[HSE06 on r2SCAN geometries] a-In-Zn-O (cation ratio In:Zn = 5:1), O atom (bonded to 3 In and 1 Zn at 2.04 to 2.34 Å), quenched sample no. 5, free of defects (remark: such values missed their lab check; a learned potential made the glass; the sign means little, as η is near 1): ¹⁷O QCC (C_Q) = 2.68 MHz
[DFT-r2SCAN] amorphous Ga-Zn oxide (Ga:Zn = 5:1), Ga atom (bonded to 4 O at 1.84 to 1.89 Å), defect-free, quenched sample 4 (remark: such values missed their lab check; a learned potential made the glass): ⁷¹Ga quadrupole coupling constant (C_Q) = 12.2 MHz, asymmetry parameter of the nuclear quadrupole interaction = 0.63
[DFT-r2SCAN] β-Ga2O3 (C2/m), Li on Ga's site next to N on O's site, charge +3, at a 4-fold site of Ga and a 3-fold site of O, C1 symmetry, local vibrational mode: the highest of 3, mainly a stretch of O-N: proportion of the vibrational mode's kinetic energy localised on the nitrogen of the defect = 0.57, normalized kinetic energy distribution (KED) weight in the mode for a neighboring O atom 1.23 Å away from the defect's N = 0.41
[DFT-r2SCAN] ZnSe (F-43m), in tension along [110], other stresses relaxed: transverse strain along [001] at 30% tensile strain = -21.4 %, transverse strain along [001] at 32.5% tensile strain = -23.1 %, transverse strain along [001] at 35% tensile strain = -24.7 %